{"formula": "S hopping along Si²⁺-O-Si⁴⁺ at a Si(110)/SiO2 interface, model A (across 27: Si-O-Si 149°)", "xc": "PET-MAD (a learned potential)", "migration barrier [eV]": 1.30}
{"formula": "oxygen on a monolayer of Mo on W(110) at +1% strain", "xc": "the mean of r2SCAN and BEEF-vdW", "oxygen adsorption energy (θ = 1/4 ML) [eV]": -4.33, "E_ads(O) from 1/4 to 1/2 ML [eV]": -4.05, "adsorption energy E_ads of the O added between 1/2 and 1 ML [eV]": -3.49, "work function change at 1/4 ML [eV]": 0.10, "ν(O–surface) at 1/4 ML coverage [cm⁻¹]": 473, "ΔE for exchanging the top two layers in the presence of oxygen [eV atom⁻¹]": 0.13}
{"formula": "Rh Σ5(210) GB with O inserted into cavity 1", "xc": "DFT-r2SCAN", "ΔE_seg per defect [eV]": -1.47, "specific grain-boundary energy [J/m²]": 0.0200, "grain boundary expansion [angstrom]": 0.955, "grain boundary specific resistivity [fΩ m²]": 0.768}
{"formula": "O* on Rh_ML/Ir(111) after O2 exposure (300 L, T = 600 K)", "xc": "kinetic Monte Carlo on the mean of r2SCAN and BEEF-vdW", "O adatom coverage [ML]": 0.56}
{"formula": "As migration along the Si⁰–Si²⁺–O path at the Si(111)/SiO2 interface (model A, entry 8, Si–Si distance 2.41 Å, Si–O–Si angle 130°)", "xc": "r2SCAN (VASP, on a learned potential's structure, mesh: 2)", "reaction energy of the hop [eV]": 1.25}
{"formula": "Sn substituting for Si in atomic layer 1 of the interface between amorphous Ti0.62Si0.38 and Si (site 1, coordinated by 2 Ti and 5 Si, sample 2)", "xc": "r2SCAN (VASP, relaxed)", "dopant segregation energy referenced to the bulk [eV]": -0.03, "change in n-type Schottky barrier height [eV]": -0.006, "volume change on adding the dopant [Å³]": 16.5}
{"formula": "Si0.5Ge0.5/amorphous Ti0.33(Si,Ge)0.67 interface (sample 4) with Se in place of Si at site 2 of layer 3 (neighboring atoms: 1 Ge and 3 Si)", "xc": "HSE06 + spin-orbit coupling", "dopant segregation energy referenced to the bulk [eV]": -1.04, "change in n-type Schottky barrier height [eV]": -0.206}
{"formula": "O/V(110) after exposure to 300 L of O2 at 600 K", "xc": "kinetic Monte Carlo on the mean of r2SCAN and BEEF-vdW", "remark": "a bulk oxide is more stable", "O adatom coverage [ML]": 1}